Computed values

With DFT (r2SCAN), we obtain for an In atom (with a share of the trapped electrons; neighbours O at 2.09, 2.22, 2.25 and 2.26 Å; nearest metal In at 2.68 Å; 2.05 Å from the defect) at an O vacancy (charge 0; the missing O was bonded to 3 In and 1 Ga; nearest metals In at 1.5 Å, In at 2.1 Å, In at 2.4 Å, Ga at 2.8 Å and In at 3.7 Å) in amorphous InGaZnO4 cooled from the melt at 270 K/ps (remark: such values missed their lab check, which had only other elements; a learned potential made the glass) a nuclear quadrupole interaction constant C_Q(¹¹⁵In) of -395 MHz and an asymmetry parameter of the nuclear quadrupole interaction of 0.42.